According to HSE06, Sc2PdSn2 intermetallic (space group C2/m, no. 12) has a calculated energy gap of 0.0 eV.
According to r2SCAN, the erbium nickel phosphide ErNiP (space group P63/mmc, no. 194) (remark: 4f levels left out) has a calculated energy gap of 0.0 eV.
At the r2SCAN level, Ni2Sr2AsP (space group P-6m2, no. 187) shows a calculated energy gap of 0.0 eV.
According to HSE06, the titanium vanadium oxide TiV15O24 (space group P1, no. 1) has a calculated energy gap of 0.8 eV.
According to r2SCAN, ScZrCd6 intermetallic (space group P-6m2, no. 187) has a calculated energy gap of 0.0 eV.
According to HSE06, the lanthanum molybdenum oxide La2Mo2O7 (space group I41/a, no. 88) has a calculated energy gap of 0.9 eV.
At the HSE06 level, the barium protactinium plutonium oxide Ba3PaPu2O9 (space group C2/m, no. 12) shows a calculated energy gap of 0.9 eV.
At the r2SCAN level, GdZn3 intermetallic (space group Cmcm, no. 63) shows a calculated energy gap of 0.0 eV.
At the HSE06 level, the silver aluminum selenide Ag3AlSe3 (space group P21/c, no. 14) shows a calculated energy gap of 1.8 eV.
According to r2SCAN, the niobium zinc silicide Nb4ZnSi (space group P4/mcc, no. 124) has a calculated energy gap of 0.0 eV.
At the HSE06 level, CoCrP2O8 (space group P21/m, no. 11) shows a calculated energy gap of 2.3 eV.
According to HSE06, HfNiAsO6 (space group P42nm, no. 102) has a calculated energy gap of 1.5 eV.
According to HSE06, 2H-moly disulfide has a calculated energy gap of 1.5 eV.
At the HSE06 level, C8H16Br2CuN8O2 (space group P21/c, no. 14) shows a calculated energy gap of 3.0 eV.
According to HSE06, C18H14N2O3S (space group P-1, no. 2) has a calculated energy gap of 2.9 eV.
According to HSE06, Sc2GeS (space group R-3m, no. 166) has a calculated energy gap of 0.0 eV.
According to r2SCAN, Mn4FeCo10Ga5 intermetallic (space group R-3m, no. 166) has a calculated energy gap of 0.0 eV.
At the HSE06 level, Ca2AgOsO6 (space group R3) shows a calculated energy gap of 0.8 eV.
At the HSE06 level, tristrontium tungstate (Sr3WO6) (space group R-3, no. 148) shows a calculated energy gap of 4.8 eV.
According to r2SCAN, the rubidium barium platinum oxide RbBa2PtO4 (space group I4/mmm, no. 139) has a calculated energy gap of 0.3 eV.
At the HSE06 level, SrCaZnSb2 (space group Cmc21) shows a calculated energy gap of 0.6 eV.
According to r2SCAN, Ca2MgSn intermetallic (space group P4/mmm, no. 123) has a calculated energy gap of 0.0 eV.
At the r2SCAN+rVV10 level, SnF4 (space group Ccce) shows a calculated energy gap of 4.1 eV.
At the HSE06 level, C14H11F2N3S (space group P-1) shows a calculated energy gap of 4.3 eV.